Computed values

With ωB97M-V/C-PCM//B3LYP-D4, we obtain for the aqueous-phase Si-Si bond-breaking reaction of HF with Si(OH)3-Si(GeH3)3 (a model compound for SiGe) (3 further explicit waters, etchant at 1 mol/L, associative path) (remark: this method missed its lab check) a Gibbs energy barrier at 25 °C (largest rise from the reactants or any minimum reached first) of 67.5 kJ/mol and a log10 of the Eyring rate per bond in s⁻¹ (25 °C, 1 mol/L of etchant) of 1.0.
Calculations on aqueous HF-assisted H2O2 oxidation of the Ge-H bond of GeH(SiH3)2-H, a cluster model for SiGe (3 further explicit waters, etchant at 1 mol/L, its parts already together, one-step oxidation) with PBE0-D3(BJ)/SMD//B3LYP-D4 (remark: this method missed its lab check; B3LYP-D4 and ωB97M-V disagree, so the saddle may be misplaced; ωB97M-V's barriers for Ge and SiGe are far above those from measured etch rates) yield a Gibbs energy barrier at 25 °C (largest rise from the reactants or any minimum reached first) of 116.9 kJ/mol and a log10 of the Eyring rate per bond in s⁻¹ (25 °C, 1 mol/L of preassociated etchant) of -7.7.
With PBE0-D3(BJ)/SMD//B3LYP-D4, we obtain for oxidation of the Si-Si bond of cluster-model silicon, SiH3-SiH3, by H2O2 in water (6 further explicit waters, etchant at 1 mol/L, an alternative to the lowest path found, one-step oxidation) (remark: this method missed its lab check) a Gibbs energy barrier at 25 °C (largest rise from the reactants or any minimum reached first) of 112.9 kJ/mol.
With ωB97M-V/C-PCM//B3LYP-D4, we obtain for Si-N bond scission by aqueous HF in Si(NH2)3-NH2 (a model cluster for Si3N4) (no further explicit waters, etchant at 1 mol/L, an alternative to the lowest path found, associative path) (remark: this method missed its lab check; ωB97M-V's Si-N barriers are far below those from measured etch rates) a Gibbs energy barrier at 25 °C (largest rise from the reactants or any minimum reached first) of 35.2 kJ/mol.